| crystal | symmetry | system | functional | remark | electron affinity [eV] | lab value |
|---|---|---|---|---|---|---|
| ordered GeS₀.₅Se₀.₅ | Pmc2₁ | two-dimensional structure, 3 layers | optB88-vdW | doubtful | 3.70 | - |
| CuCsO(100) surface | Cmcm | 11.8 Å film | PBEsol | - | 1.43 | - |
| ordered Ga₀.₅Al₀.₅Sb(112̄0) surface | R3m | 4.4 Å film | PBE | - | 3.80 | - |
| Ga₂NP(112̄0) surface | P3m1 | 5.3 Å film | PBE | - | 4.44 | - |
| CuPt-ordered Al₀.₅Ga₀.₅As(112̄0) surface | R3m | 10.2 Å film | HSE06@PBE | - | 4.06 | - |
| AsPS3 | P21/c | sheet, 1 layer | r2SCAN+D4 | - | 3.68 | - |
| KRbGeF₆(112̄0) surface | P3m1 | 8.8 Å film | PBE | - | 2.70 | - |
| Ge5SSeTe3 | Cm | (010) surface, 4.1 Å film | PBE | - | 3.97 | - |
| zircon VLuO₄(110) surface | - | 5.0 Å film | PBE | - | 4.59 | - |
| GeSb₂Se₄ | R3m | two-dimensional structure, 1 layer | HSE06 | doubtful | 5.51 | - |
| ordered Sc₀.₅In₀.₅N | - | (112̄0) slab, about 7 Å thick, with Al for the outermost Sc | PBEsol | - | 4.22 | - |
| Ta₂O₅(010) surface | Cmmm | 13.1 Å film | PBE+rVV10L | - | 4.67 | Ta2O5 (phase not stated): electron affinity 3.3 eV |
| AsSbCl₃I₃ | - | two-dimensional structure | MS2 | doubtful | 3.85 | - |
| TiTaO4 | I41md | (110) surface, 9.5 Å film | PBE | - | 4.28 | - |
| ordered AlP₀.₅Sb₀.₅(112̄0) surface | R3m | 14.4 Å film | r2SCAN+D3(BJ) | - | 4.37 | - |
| BiTlSe₂(112̄0) surface | R3̄m | 4.3 Å film | PBE | - | 3.29 | - |
| orthorhombic CaCl₂(010) surface | Pnnm | 9.6 Å film | PBEsol | - | 2.54 | - |
| ordered ZnSe₀.₅Te₀.₅(112̄0) surface | P3m1 | 8.3 Å film | PBEsol | - | 3.58 | - |
| tetradymite-type Sb2SeTe2 | R-3m | sheet, 1 layer | r2SCAN+D3(BJ) | - | 4.13 | - |
| AlBN2 | R3m | (11-20) surface, 7.2 Å film | HSE06@PBE | - | 2.39 | - |
| AlN | - | two-dimensional structure | LDA | - | 2.10 | - |
| LaYO3 | C2/m | (001) surface, 5.7 Å film | r2SCAN | - | 1.30 | - |
| Zr₃Se₂S₄ | P1̄ | two-dimensional structure, 1 layer | r2SCAN+D3(BJ) | - | 5.21 | - |
| ZnS | - | (10-10) film, about 10 Å thick, with Te for the outermost S | HSE06 | - | 3.02 | - |